Computed values

We ran r2SCAN on Ba2Sn2S3O3 (Fmmm) (remark: doubtful: the cell and its end members may not have kept one structure) and found that its energy of mixing from BaSnO3 and BaSnS3 in the Pm-3m structure is 151.5 meV/atom.